First-principles data

| Compound | Symmetry | System | Method | Remark | Result |
|---|---|---|---|---|---|
| cubic C (carbon) | Fd-3m | Be substitutional | hybrid DFT (HSE06) | the host's gap may be too narrow | charge-state transition level (1+/0) referenced to the VBM 0.44 eV; donor ionization energy (1+/0) 4.86 eV; acceptor ionization energy (0/1-) 0.94 eV; charge-state transition level (0/1-) under the CBM 4.36 eV; charge-state transition level (1-/2-) referenced to the VBM 2.15 eV; charge-state transition level (1-/2-) under the CBM 3.15 eV |
| interstitial O in a-InGaZnO4 at a reduced density of 5.53 g/cm³ | - | site that forms a peroxide in charge state 0, with O–In bond lengths of 2.29 and 2.29 Å for one O and 2.12, 2.22 and 2.31 Å for the other | hybrid DFT (HSE06) | a learned potential made the glass; not checked against measurements, and a related check on crystals missed; one site in one model | charge-state transition level (0/2-) referenced to the VBM 1.15 eV |
| polar orthorhombic zirconia | - | Mn interstitial defect | DD-RSH-CAM | a lower state may be missing; less sure for a partly filled d or f shell; a charge may not be stable; the carriers may be the host's own; this method missed its lab check | charge-state transition level (2-/3-) referenced to the VBM 5.94 eV; charge-state transition level (2-/3-) under the CBM 0.53 eV |
| monoclinic YAl3N4 | Cm | Ni interstitial defect, ordered phase of the alloy | DD-RSH-CAM | a lower state may be missing; less sure for a partly filled d or f shell; this method missed its lab check | charge-state transition level (2+/1+) referenced to the VBM 2.45 eV; charge-state transition level (2+/1+) under the CBM 1.82 eV; charge-state transition level (1+/0) referenced to the VBM 3.71 eV; donor ionization energy (1+/0) 0.56 eV |
| monoclinic As2Se3 | P21/c | Na on As's site, on the 4e site with 3 Se neighbours at a mean 2.42 Å | G0W0@r2SCAN + r2SCAN+rVV10 relaxation energies | a charge may not be stable; not converged with the cell's size; not checked against measurements | charge-state transition level (1+/0) referenced to the VBM 0.50 eV |
| cubic MgO (magnesium oxide) | Fm-3m | Er-for-Mg substitution | r2SCAN with HSE06 band edges + a polaron self-interaction correction | the host's gap may be too narrow; this method missed its lab check; 4f levels left out | charge-state transition level (1+/0) referenced to the VBM 6.29 eV; donor ionization energy (1+/0) 0.25 eV |
| Nb_W point defect in suspended monolayer 2H-WS2 | - | - | dielectric-dependent range-separated hybrid r2SCAN | depends on the cell's size; a charge is only barely stable; such values missed their lab check | charge-state transition level (1+/0) referenced to the VBM 0.07 eV; donor ionization energy (1+/0) 2.86 eV; vacuum-aligned ε(+1/0) -6.36 eV |
| Mo on Se's site beside a vacancy of Se across the layer in free-standing monolayer 2H-MoSe2 | - | - | r2SCAN+rVV10 | such values missed their lab check | charge-state transition level (1+/0) referenced to the VBM 0.22 eV; donor ionization energy (1+/0) 1.35 eV; vacuum-aligned ε(+1/0) -5.36 eV; acceptor ionization energy (0/1-) 1.36 eV; charge-state transition level (0/1-) under the CBM 0.21 eV; vacuum-aligned ε(0/-1) -4.22 eV |
| 4H-silicon carbide | - | Co-for-Si substitution, at the h site of Si, total magnetic moment 1 μ_B for q = 0 and 2 μ_B for q = -1, metastable configuration for q = -1 | DFT (r2SCAN) | this method missed its lab check | acceptor ionization energy (0/1-) 1.26 eV; charge-state transition level (0/1-) under the CBM 1.35 eV |
| orthorhombic germanium selenide | - | Ti-for-Ge substitution | hybrid DFT (HSE06) | less sure for a partly filled d or f shell; a charge may not be stable; this method missed its lab check | charge-state transition level (0/2-) referenced to the VBM 1.32 eV; charge-state transition level (0/2-) under the CBM 0.04 eV |
| greenockite (cadmium sulfide) | - | F interstitial defect | r2SCAN+rVV10 with HSE06 band edges | a lower state may be missing | charge-state transition level (1+/1-) referenced to the VBM 0.31 eV; charge-state transition level (1+/1-) under the CBM 1.92 eV |
| orthorhombic HfO2 (hafnium oxide) | Pca21 | Cr-for-Hf substitution | hybrid DFT (HSE06) | less sure for a partly filled d or f shell; the host's gap may be too narrow; this method missed its lab check | charge-state transition level (1+/0) referenced to the VBM 0.99 eV; donor ionization energy (1+/0) 5.09 eV; acceptor ionization energy (0/1-) 1.64 eV; charge-state transition level (0/1-) under the CBM 4.44 eV; charge-state transition level (1-/2-) referenced to the VBM 4.31 eV; charge-state transition level (1-/2-) under the CBM 1.76 eV |
| F substituting for S in free-standing monolayer 1T-HfS2 | - | - | r2SCAN+rVV10 + spin-orbit coupling | a shallow level, mostly set by the cell's size; depends on the cell's size; such values missed their lab check | charge-state transition level (1+/0) referenced to the VBM 1.36 eV; donor ionization energy (1+/0) 0.20 eV; vacuum-aligned ε(+1/0) -5.28 eV |
| cubic Y2O3 | Ia-3 | interstitial Ru | r2SCAN with HSE06 band edges | a lower state may be missing; less sure for a partly filled d or f shell; an unsure finite-size correction; the host's gap may be too narrow | charge-state transition level (3+/2+) referenced to the VBM 1.54 eV; charge-state transition level (3+/2+) under the CBM 4.12 eV |
| magnesium atom replacing silicon in a free-standing MoSi2N4 monolayer | - | - | hybrid DFT (HSE06) | an unsure charge correction; such values missed their lab check | charge-state transition level (1-/2-) referenced to the VBM 1.28 eV; charge-state transition level (1-/2-) under the CBM 1.00 eV; vacuum-aligned ε(-1/-2) -4.51 eV |
| wurtzite aluminum nitride | - | Sb-for-N substitution, ground-state structure at each charge state q | hybrid DFT (HSE06) | not checked against measurements | charge-state transition level (1+/0) referenced to the VBM 2.00 eV; d(E_T − E_V)/dp, +1/0 level 10 meV/GPa; pressure derivative of the (+1/0) level depth below the conduction-band minimum 33 meV/GPa |
| bixbyite indium oxide | - | Ag-for-In substitution, substitutional on Wyckoff letter d (multiplicity 24), surrounded by 6 oxygen atoms averaging 2.19 Å away | DD-RSH-CAM | less sure for a partly filled d or f shell; the host's gap may be too wide | charge-state transition level (1+/0) referenced to the VBM 1.60 eV; donor ionization energy (1+/0) 2.07 eV; acceptor ionization energy (0/1-) 2.31 eV; charge-state transition level (0/1-) under the CBM 1.37 eV |
| interstitial Cu in amorphous La2Hf2O7 | - | averaged over the lowest-energy site in each cell | DFT (r2SCAN) | not checked against measurements; a learned potential made the glass | charge-state transition level (2+/1+) referenced to the VBM 1.12 eV; charge-state transition level (1+/1-) referenced to the VBM 3.04 eV |
| rutile magnesium fluoride | P42/mnm | P-for-Mg substitution | G0W0@r2SCAN + r2SCAN relaxation energies | a charge may not be stable; the host's gap may be too narrow; not converged with the cell's size; not checked against measurements | acceptor ionization energy (0/1-) 9.23 eV; charge-state transition level (1-/2-) referenced to the VBM 9.82 eV |
| rutile germanium dioxide | - | Cl interstitial defect | G0W0@r2SCAN + r2SCAN relaxation energies | a lower state may be missing; an unsure finite-size correction; a charge may not be stable; the host's gap may be too narrow; not converged with the cell's size; not checked against measurements | charge-state transition level (3+/2+) referenced to the VBM 1.49 eV |
| interstitial Cu in amorphous ZnSnO3 | - | averaged over the lowest-energy site in each cell | DFT (r2SCAN) | not checked against measurements; a learned potential made the glass; charge or spin leaves the guest in some cells; a charge between them is left out, as it didn't stay on the guest; inside a band | charge-state transition level (1+/1-) referenced to the VBM 1.29 eV |
| A-type lanthanum oxide | - | Mo interstitial defect | hybrid DFT (HSE06) | a lower state may be missing; less sure for a partly filled d or f shell; r2SCAN misplaces the host's 4f levels; the host's gap may be too narrow; this method missed its lab check | charge-state transition level (4+/3+) referenced to the VBM 2.21 eV; charge-state transition level (4+/3+) under the CBM 3.07 eV; charge-state transition level (1+/0) referenced to the VBM 4.07 eV; donor ionization energy (1+/0) 1.20 eV |
| HfZrO4 | Pc | W on Hf's site, net spin 1 μB at charge -5 and 0 μB at charge -6 | DFT (r2SCAN) | one charge is never the lowest (negative U); the same atoms are lower as another defect; an unsure charge correction; one charge would lose its carrier to a band; the host itself traps this carrier about as well; this method missed its lab check | charge-state transition level (5-/6-) referenced to the VBM 4.68 eV; charge-state transition level (5-/6-) under the CBM -0.21 eV |
| CuAu-ordered Ga0.5Al0.5As | - | Pb-for-Al substitution, ordered phase of the alloy | hybrid DFT (HSE06) | spin-orbit coupling matters here, and is left out; this method missed its lab check | charge-state transition level (1+/0) referenced to the VBM 1.48 eV; donor ionization energy (1+/0) 0.36 eV |